Calculated properties

| formula | case | functional | remark | length of the breaking C-H bond in the transition state [Å] | H-O bond length in the transition state (forming bond) [Å] | imaginary frequency of the transition state (magnitude, rigid slab) [cm^-1] | net atomic Bader charges summed over the adsorbate in the transition state [e] | ZPE correction to the forward barrier [eV] |
|---|---|---|---|---|---|---|---|---|
| reaction Me-amd* + O* → CH3NC(CH2)NCH3* + OH* on Ru(10-11) | Me-amd: N,N'-dimethylacetamidinate | rev-vdW-DF2 | the barrier may be too low, as DFT didn't follow the whole path | 1.52 | 1.14 | 827 | -1.24 | -0.12 |